| Formula | System | Method | Remark | Result |
|---|---|---|---|---|
| low-density non-crystalline InGaZnO4 (mass density 5.53 g/cm³) | Zn atom (with a share of the trapped electrons; neighbours O at 1.96 and 2.01 Å; nearest metal Ga at 2.51 Å; 1.53 Å from the defect) at an O vacancy (charge 0; the missing O was bonded to 1 In, 2 Ga and 1 Zn; nearest metals Zn at 1.5 Å, Ga at 1.7 Å, Ga at 2.3 Å, In at 2.4 Å and Ga at 3.7 Å) | r2SCAN | such values missed their lab check; a learned potential made the glass | quadrupole coupling C_Q of ⁶⁷Zn 33.9 MHz; field-gradient asymmetry η 0.34 |
| CH3-functionalized a-SiO2 with 4.1 Si-CH3 sites per nm² | O atom (in O4Ru; bonded to Ru, and to C of the surface) of reacted RuO4 (turned into CH3O4Ru (with CH3 from the slab, on Si)), surface coverage 0.69 nm⁻² | HSE06 ΔSCF on r²SCAN+rVV10 geometries | not checked against measurements; one small patch, and a learned potential made the glass; other products may be lower; less sure, as electrons probably drifted into a level that the hole pulls down | core-level O 1s binding-energy shift (relative to O bonded to Ru in gaseous RuO4) -1.83 eV |